{"formula": "B replacing Si at the Σ5 (210) symmetric tilt boundary about [001] in fluorite-structured NiSi2", "case": "Si substitutional site, 0.2 Å off the boundary plane, 1 solute/1.30 nm²", "xc": "DFT (r2SCAN)", "remark": "not checked against measurements", "solute segregation energy, referenced to a substitutional site in bulk NiSi2 (negative values favour segregation) [eV]": -0.40}
{"formula": "As substituting for Si at the metastable form of the coincidence interface of Si-terminated NiSi2(111) with N-terminated TiN(111)", "case": "one impurity atom per 0.88 nm², near-coincidence match of 7:12 surface cells, in-plane rotation 10.9°, misfit accommodated by straining TiN -2.8% and -2.8%", "xc": "DFT (r2SCAN)", "remark": "not checked against measurements; an idealized interface, with no sites tried inside the TiN; the clean interface may be only metastable", "ΔE_seg for the lowest-energy segregation site, bulk NiSi2 substitutional reference (negative = attractive) [eV]": -0.44}
{"formula": "P_Ni at the Si-terminated NiSi2(111)/Si-terminated 3C-SiC(111) coincidence interface", "case": "solute at the most compressed of the Ni sites, 1.13 nm² of interface per solute, matching 9:13 surface unit cells, rotated 13.9°, SiC at 2.9% and 2.9% strain", "xc": "DFT (r2SCAN)", "remark": "not checked against measurements; an idealized interface, with no sites tried inside the SiC", "solute segregation energy, referenced to a substitutional site in bulk NiSi2 (negative values favour segregation) [eV]": -0.56}
{"formula": "atom of sulfur in place of silicon at the coincidence boundary between Si-terminated (111) NiSi2 and Ta-terminated (0001) TaN of the WC structure type", "case": "solute occupying an Si site 1.0 Å from the interface plane, one per 0.88 nm², surface cells matched 7:12, rotated by 10.9°, TaN strained -1% and -1%", "xc": "DFT (r2SCAN)", "remark": "not checked against measurements; an idealized interface, with no sites tried inside the TaN", "solute segregation energy, referenced to a substitutional site in bulk NiSi2 (negative values favour segregation) [eV]": -0.56}